VNi2Sn (Fm-3m, cubic), lattice parameters set to NbNi2Sn values by LDA (VWN) -> density of states within about 0.2 eV of the Fermi level 1.333 states/eV per atom, mean Fermi velocity 1.796 10⁵ m/s, spin polarisation near the Fermi level 49.07 %, largest spin moment on one atom 0.686 μB
TiRuAl (Cmcm, orthorhombic) by MACE-MPA-0 (machine-learned potential) -> bulk modulus 148 GPa
AgScZr2 (P4mm, tetragonal) by AM05 -> energy of formation -0.1 eV/atom
Be3ZnSe4 (P-43m, cubic), (110) biaxial strain, ε = +0.5% by r²SCAN -> energy relative to the unstrained cell 0.439 meV/atom, mean in-plane stress, positive in tension 0.825 GPa
ordered Cs2AgP0.5As0.5 (Amm2, orthorhombic) by GGA-PBEsol -> theoretical band gap 0.9 eV
LiSi2P3 (Imm2, orthorhombic), +0.75% shear, axes [001] and [100] by SevenNet-l3i5 (machine-learned potential) (remark: without LO-TO splitting) -> top optical phonon 490 cm-1
AuRhO2 (P63/mmc, hexagonal) by HSE -> elastic constant C33 415.8 GPa, elastic constant C44 35.50 GPa, Poisson's ratio (Hill average) 0.358, longitudinal speed of sound in a polycrystal 4.997 km/s, transverse speed of sound in a polycrystal 2.348 km/s, elastic Debye temperature 338.3 K
CdB2GeO6 (R-3) by GGA-PBEsol -> lowest optical phonon at the zone centre (negative if imaginary) 140.9 cm⁻¹, mean electronic relative permittivity 3.697, long-wavelength refractive index (mean over directions) 1.923, birefringence (extraordinary less ordinary index) -0.139